DFT results

AuNa5O2S [P4/mmm, No. 123] (biaxially strained by -1.6% in the (001) plane) was studied in GGA-PBE, where its strain perpendicular to the (001) plane equals 0.773 %.

Cd2SeS [P4/mmm, No. 123] was studied in LDA (VWN) (remark: doubtful), where its DOS within ~0.4 eV of E_F equals 0.154 states/eV per atom.

PbNi2Ru [Fm-3m, No. 225] was studied in GGA-PBE, where its volume equals 15 A^3/atom.

Within SCAN, BiS2 [C2/m, No. 12] (-1.6% uniaxial deformation along [100]) is found to have an electron effective mass m* of 0.36 m0.

AlB2N3 [P3m1, No. 156] (P = 4 GPa) was studied in rev-vdW-DF2, where its calculated VBM–CBM gap equals 0.0 eV.

Within rev-vdW-DF2, GeSi2C3 [P3m1, No. 156] is found to have a heat of formation of 0.5 eV atom⁻¹.

Within GGA-PBEsol, Ni3Pd3FeMn [P-4m2, No. 115] (biaxially strained by -2.4% in the (100) plane) is found to have a c-axis lattice parameter of 7.226 Å, a ρ of 10.25 g/cc, an average nearest-neighbour interatomic distance of 2.502 Å, a minimum first-shell distance around Mn of 2.609 Å, a longest Mn–X distance (X = first-shell neighbor) of 2.718 Å and a strain perpendicular to the (100) plane of 2.885 %.

Within PET-OMat-S (machine-learned potential), Zn4Ni5Si [P4/mmm, No. 123] is found to have a bulk modulus B_0 of 149 GPa.